Computed values

We ran HSE06 on a learned potential's paths on Ag_i migration in Ag2CdSiSe2S2 [C2] (ion charge: 1, path: the easiest) and found that its migration barrier is 0.11 eV.

We ran HSE06 on Ag_i migration in rhombohedral lithium metatantalate (singly positive) and found that its 3D migration barrier is 2.02 eV.

When Fe_i migration in polar orthorhombic hafnium(IV) oxide (net charge 0, unpaired electrons: 2) is calculated with HSE06, the E_mig along [0 0 1] is 1.53 eV.

When the arsenic–vacancy pair moving on the nitrogen sublattice in rock-salt zirconium(III) nitride is calculated with r2SCAN, the 3D migration barrier is 3.61 eV and the energy at the top of the highest solute-atom jump is 3.61 eV.

We ran RPA+ on r2SCAN's orbitals on Ga_i migration in monoclinic zirconium(IV) oxide (triply positive) (remark: this method missed its lab check) and found that its (1 0 0) in-plane migration barrier is 2.45 eV.

When Ge migration by the vacancy mechanism in SiC (4H, on Si's site, paired with a vacancy of Si, charge 0, unpaired electrons: 2) is calculated with HSE06 (remark: this method missed its lab check), the E_m (at least along [2 1 0]) is 5.23 eV.

We ran HSE06 on Ru_i migration in zinc telluride (ZnTe) (net charge 0, unpaired electrons: 2) (remark: The search reached its limit of time before it had tried every likely hop, so a lower path is likelier than usual) and found that its 3D migration barrier is 0.79 eV.

When the zinc–vacancy pair moving on the gallium sublattice in gallium monoarsenide (GaAs) (net charge -4) is calculated with r2SCAN (remark: The guest and the vacancy have formal charges of one sign, so they may repel, and be kept together only by the definition), the 3D migration barrier is 2.03 eV and the energy at the top of the highest solute-atom jump is 1.61 eV.

When Ag migration by the interstitial mechanism in Ge (diamond-cubic, charge +1) is calculated with RPA+ on r2SCAN's orbitals, the 3D migration barrier is 0.28 eV.

When oxygen diffusion via vacancies in hafnium zirconate (HfZrO4) [P2_1] (ion charge: -2, path: the easiest) is calculated with HSE06 on a learned potential's paths, the migration barrier is 0.66 eV.

When C_i migration in zircon-type hafnium(IV) silicate (doubly negative) is calculated with RPA+ on HSE06's orbitals (remark: this method missed its lab check), the migration energy E_m parallel to [1 0 0] is 1.12 eV.

We ran r2SCAN+rVV10 on a learned potential's paths on barium diffusion via vacancies in Ba4SnS5 [I4] (ion charge: 2, path: the easiest) and found that its migration barrier is 1.28 eV.

When Si migration by the interstitial mechanism in GaN [P63mc] (wurtzite, charge +2) is calculated with HSE06 (remark: In r2SCAN a form with the displaced host atom further from the guest, or the host further rearranged, lies up to 0.3 eV below the lowest compact form), the energy barrier for migration within the (0 0 1) plane is 1.25 eV.

We ran r2SCAN+U on a learned potential's paths on magnesium diffusion via vacancies in Mg3Ti9O20 [P1] (ion charge: 2, path: the easiest) and found that its migration barrier is 1.30 eV.

We ran r2SCAN on Cl migration by the interstitial mechanism in GeO2 [P42/mnm] (rutile, charge +1) and found that its E_mig along [0 0 1] is 0.83 eV and its upper bound to the energy barrier for migration in three dimensions is 1.27 eV.

When silicon diffusion via vacancies in beta-zirconium monosilicide (path: the easiest) is calculated with r2SCAN on a learned potential's paths, the migration barrier is 0.77 eV.